First-principles data

aqueous Zr-O scission with OH⁻ as the etching species (Zr(OH)3-OZr(OH)3 cluster for ZrO2), 3 additional explicit water molecules, 1 M etchant, hydrolysis
functional: PBE0-D3(BJ)/SMD//B3LYP-D4
remark: this method missed its lab check; includes the metal's uptake of water; the metal may hold too few waters; forms with a further bridge, which can be much lower, were left out
Gibbs energy of the reactant complex relative to the separated reactants (25 °C): -67.5 kJ/mol
Gibbs energy of the transition state relative to the separated reactants (Zr-O breaks, 25 °C): -27.4 kJ/mol
Gibbs energy of the product complex relative to the separated reactants (25 °C): -49.8 kJ/mol

attack of an F⁻ ion on GeH(GeH3)2–H (a cluster mimicking germanium) with Ge–H bond cleavage under aqueous conditions, 1 further explicit water, etchant at 1 mol/L, direct path with no adduct
functional: ωB97M-V/C-PCM//B3LYP-D4
remark: this method missed its lab check; with so few waters the separated reactants lie too high, so the etchant seems too reactive
Gibbs energy of the reactant complex relative to the separated reactants (25 °C): 32.3 kJ/mol
Gibbs energy of the transition state relative to the separated reactants (Ge-F forms, Ge-H breaks and H transfer, 25 °C): 162.4 kJ/mol
Gibbs energy of the product complex relative to the separated reactants (25 °C): 25.5 kJ/mol

aqueous Si(OH)3-CH2SiH3 + HF reaction (Si-C cleavage, SiC or SiCO cluster model), dissociative route in 1 M etchant with 2 extra explicit solvent waters
functional: r2SCAN-D4/SMD//B3LYP-D4
remark: this method missed its lab check
Gibbs energy of the reactant complex relative to the separated reactants (25 °C): 12.7 kJ/mol
Gibbs energy of the first transition state relative to the separated reactants (Si-C breaks and 2 H transfers, 25 °C): 139.8 kJ/mol
Gibbs energy of the intermediate relative to the separated reactants (with the bond broken and nothing in its place, 25 °C): 100.8 kJ/mol
Gibbs energy of the second transition state relative to the separated reactants (Si-F forms and 2 H transfers, 25 °C): 126.2 kJ/mol
Gibbs energy of the product complex relative to the separated reactants (25 °C): -90.8 kJ/mol

the aqueous cleavage of the Si-O bond of Si(OH)3-OAl(OH)2(H2O) (a cluster model of a silicate of Al) by HF with H3O⁺, 3 further explicit waters, etchant at 1 mol/L, its parts already together, associative path
functional: LC-ωPBE-D3(BJ)/SMD//B3LYP-D4
remark: this method missed its lab check; includes the metal's uptake of water; the metal may hold too few waters; forms with a further bridge, which can be much lower, were left out
Gibbs energy of the reactant complex relative to the separated reactants (25 °C): -43.0 kJ/mol
Gibbs energy of the first transition state relative to the separated reactants (Si-F forms, 25 °C): 0.8 kJ/mol
Gibbs energy of the first intermediate relative to the separated reactants (adduct, 25 °C): -5.1 kJ/mol
Gibbs energy of the second transition state relative to the separated reactants (H transfer, 25 °C): 15.5 kJ/mol
Gibbs energy of the second intermediate relative to the separated reactants (adduct, 25 °C): -18.4 kJ/mol
Gibbs energy of the third transition state relative to the separated reactants (Si-O breaks, 25 °C): -2.8 kJ/mol

the aqueous cleavage of the Si-Sb bond of SiH2(OH)-SbH2 (a cluster model of antimony-doped silicon) by OH⁻, 3 further explicit waters, etchant at 1 mol/L, associative path
functional: LC-ωPBE-D3(BJ)/SMD//B3LYP-D4
remark: this method missed its lab check
Gibbs energy of the reactant complex relative to the separated reactants (25 °C): -8.3 kJ/mol
Gibbs energy of the first transition state relative to the separated reactants (Si-O forms, 25 °C): 45.8 kJ/mol
Gibbs energy of the first intermediate relative to the separated reactants (adduct, 25 °C): 7.1 kJ/mol
Gibbs energy of the second intermediate relative to the separated reactants (with the bond broken and a new group on the center, 25 °C): -40.0 kJ/mol
Gibbs energy of the third transition state relative to the separated reactants (H transfer, 25 °C): -10.1 kJ/mol
Gibbs energy of the product complex relative to the separated reactants (25 °C): -71.2 kJ/mol

the aqueous cleavage of the Ge-O bond of Ge(OH)3-OSi(OH)3 (a cluster model of SiGe's oxide) by HF with H3O⁺, 3 further explicit waters, etchant at 1 mol/L, its parts already together, associative path
functional: LC-ωPBE-D3(BJ)/SMD//B3LYP-D4
remark: this method missed its lab check
Gibbs energy of the reactant complex relative to the separated reactants (25 °C): 27.6 kJ/mol
Gibbs energy of the first transition state relative to the separated reactants (Ge-F forms and H transfer, 25 °C): 37.0 kJ/mol
Gibbs energy of the first intermediate relative to the separated reactants (adduct, 25 °C): 24.2 kJ/mol
Gibbs energy of the second transition state relative to the separated reactants (H transfer, 25 °C): 28.0 kJ/mol
Gibbs energy of the second intermediate relative to the separated reactants (adduct, 25 °C): 24.5 kJ/mol
Gibbs energy of the third transition state relative to the separated reactants (Ge-O breaks, 25 °C): 31.4 kJ/mol

aqueous cleavage of the Si-Cl bond of Si(OSiH3)2(OH)-Cl (a cluster model of SiO2 with leftover Cl) by acid hydrolysis with H3O⁺, associative pathway, 3 additional explicit waters, etchant concentration 1 mol/L
functional: r2SCAN-D4/SMD//B3LYP-D4
remark: this method missed its lab check; probably too high, as the hydronium must stay beside the bond
Gibbs energy of the reactant complex relative to the separated reactants (25 °C): 32.0 kJ/mol
Gibbs energy of the first transition state relative to the separated reactants (Si-O forms, 25 °C): 65.8 kJ/mol
Gibbs energy of the intermediate relative to the separated reactants (adduct, 25 °C): 56.9 kJ/mol
Gibbs energy of the second transition state relative to the separated reactants (Si-Cl breaks and H transfer, 25 °C): 64.5 kJ/mol
Gibbs energy of the product complex relative to the separated reactants (25 °C): 22.2 kJ/mol

aqueous Sn-O scission with OH⁻ as the etching species (Sn(OH)3-OSn(OH)3 cluster for SnO2), 6 additional explicit water molecules, 1 M etchant, hydrolysis
functional: LC-ωPBE-D3(BJ)/SMD//B3LYP-D4
remark: this method missed its lab check; includes the metal's uptake of water; the metal may hold too few waters; forms with a further bridge, which can be much lower, were left out
Gibbs energy of the reactant complex relative to the separated reactants (25 °C): -156.7 kJ/mol
Gibbs energy of the product complex relative to the separated reactants (25 °C): -124.2 kJ/mol

Si-Ge bond breaking by NH3(aq) in SiGe modeled as a Si(GeH3)(OH)2-GeH3 cluster, associative pathway, 3 additional explicit waters, etchant concentration 1 mol/L
functional: LC-ωPBE-D3(BJ)/SMD//B3LYP-D4
remark: this method missed its lab check
Gibbs energy of the reactant complex relative to the separated reactants (25 °C): 21.5 kJ/mol
Gibbs energy of the first transition state relative to the separated reactants (Si-N forms, 25 °C): 50.4 kJ/mol
Gibbs energy of the first intermediate relative to the separated reactants (adduct, 25 °C): 46.1 kJ/mol
Gibbs energy of the second intermediate relative to the separated reactants (with the bond broken and a new group on the center, 25 °C): 86.8 kJ/mol
Gibbs energy of the third transition state relative to the separated reactants (H transfer, 25 °C): 84.3 kJ/mol
Gibbs energy of the product complex relative to the separated reactants (25 °C): -28.3 kJ/mol

reaction in water in which HO2⁻ oxidizes the Ge–Si bond of Ge(OSiH3)2(SiH3)-SiH3 (a molecular model of SiGe underneath its native oxide), 1 M etchant, +3 explicit H2O, multi-step oxidation
functional: PBE0-D3(BJ)/SMD//B3LYP-D4
remark: this method missed its lab check
Gibbs energy of the reactant complex relative to the separated reactants (25 °C): 20.8 kJ/mol
Gibbs energy of the first transition state relative to the separated reactants (Si-O forms, 25 °C): 28.0 kJ/mol
Gibbs energy of the first intermediate relative to the separated reactants (with the bond whole, 25 °C): -12.2 kJ/mol
Gibbs energy of the second intermediate relative to the separated reactants (with the bond broken and nothing in its place, 25 °C): -17.7 kJ/mol
Gibbs energy of the third transition state relative to the separated reactants (Ge-O forms, O-O breaks and H transfer, 25 °C): 9.5 kJ/mol
Gibbs energy of the product complex relative to the separated reactants (25 °C): -437.1 kJ/mol

SiGeSn cluster model Si(SiH3)(SnH3)(OH)-H undergoing Si-H oxidation by H2O2 in water, oxidation in a single elementary step, 1 molar etchant, 3 more waters included explicitly
functional: LC-ωPBE-D3(BJ)/SMD//B3LYP-D4
remark: this method missed its lab check
Gibbs energy of the reactant complex relative to the separated reactants (25 °C): 19.2 kJ/mol
Gibbs energy of the transition state relative to the separated reactants (Si-O forms, H-O forms, Si-H breaks, O-O breaks and 3 H transfers, 25 °C): 184.4 kJ/mol
Gibbs energy of the product complex relative to the separated reactants (25 °C): -421.9 kJ/mol

the aqueous cleavage of the Si-O bond of SiF3-OSi(OH)F2 (a cluster model of SiO2) by acid hydrolysis with H3O⁺, 3 further explicit waters, etchant at 1 mol/L, associative path
functional: LC-ωPBE-D3(BJ)/SMD//B3LYP-D4
remark: this method missed its lab check; probably too high, as the hydronium must stay beside the bond
Gibbs energy of the reactant complex relative to the separated reactants (25 °C): 32.9 kJ/mol
Gibbs energy of the first transition state relative to the separated reactants (Si-O forms, 25 °C): 56.1 kJ/mol
Gibbs energy of the intermediate relative to the separated reactants (adduct, 25 °C): 41.0 kJ/mol
Gibbs energy of the second transition state relative to the separated reactants (Si-O breaks and 2 H transfers, 25 °C): 69.0 kJ/mol
Gibbs energy of the product complex relative to the separated reactants (25 °C): 56.1 kJ/mol